DFT results

At the transition-state theory on r2SCAN+rVV10 level, TiCl4 adsorbed on a full inhibitor layer of bis(dimethylamino)dimethylsilane (bound by SiMe2(NMe2)2 + H* → SiC4H12N* + C2H7N; 2.1 per nm²), less one molecule per cell, on a-SiO2 slab with 4.1 surface OH per nm² (simulation cell cross-section 1.45 nm²) (remark: not checked against measurements; one patch of a glass that a learned potential made; the reference layer relaxed to a lower form; the slab has a lower form; with estimated vibrations) shows an Ea(molecular desorption, 250 °C) in the Arrhenius rate law of 0.57 eV, a log10(A_des / s⁻¹) for molecular desorption at 250 °C of 17.0, a log10[k_des,mol (s⁻¹)] at 150 °C of 10.2, a log10[k_des,mol (s⁻¹)] at 250 °C of 11.5 and a log10[k_des,mol (s⁻¹)] at 350 °C of 12.4.